{"compound": "Zr2ScPt3Pd3In3", "space_group": "Imm2, No. 44", "method": "DFT-r2SCAN", "mean distance from Zr to its 8 nearest neighbours [Å]": 2.838}